Computed values

AlSb (F-43m), Fe on Al's site | r²SCAN+rVV10 | shortest Fe–Sb separation, defect charge 0 2.62 angstrom | Fe off-site displacement, q = 0 0.06 angstrom | shortest Fe–Sb separation, defect charge -1 2.61 angstrom | Fe off-site displacement, q = -1 0.06 angstrom | shortest Fe–Sb separation, defect charge -2 2.55 angstrom | Fe off-site displacement, q = -2 0.02 angstrom
InAs (F-43m, cubic), (111) ISF, under 3% compressive strain along the plane's normal, counting the work against that constant stress, repeated every 48 Å | r2SCAN (remark: not checked against measurements; a shift away from the gap comes only from the repetition) | calculated BGN 0.009 eV | valence band maximum relative to that of the perfect crystal 0.013 eV | CBM shift relative to the perfect crystal 0.004 eV
aqueous wet-etch step in which water breaks the Ge-H bond of the germanium model cluster Ge(GeH3)2F-H, 3 further explicit waters, in pure water, associative path | ωB97M-V/SMD//B3LYP-D4 (remark: this method missed its lab check; the change with temperature is unreliable; ωB97M-V's barriers for Ge and SiGe are far above those from measured etch rates) | overall free-energy barrier ΔG‡ (80 °C, largest climb from the reactants or any earlier minimum) 150.3 kJ mol⁻¹ | common logarithm of the transition-state theory (TST) rate per bond per second in pure water at 80 °C -9.4 | overall free-energy barrier ΔG‡ (160 °C, largest climb from the reactants or any earlier minimum) 164.5 kJ mol⁻¹ | common logarithm of the transition-state theory (TST) rate per bond per second in pure water at 160 °C -6.9
amorphous SiO2 surface bearing 4.1 OH groups per nm², reaction C5H13O2Si* + H2O → C5H14O3Si + H* at a full inhibitor layer of trimethoxy(propyl)silane (bound by Si(nPr)(OMe)3 + H* → SiC5H13O2* + CH4O; 2.8 per nm²), 1.45 nm² cell | r²SCAN+rVV10 (remark: one patch of a glass that a learned potential made; the slab has a lower form) | Bader atomic charge of the Si atom taking part in the reaction, at the transition state 3.19 e | Bader atomic charge of the H atom taking part in the reaction, at the transition state 0.67 e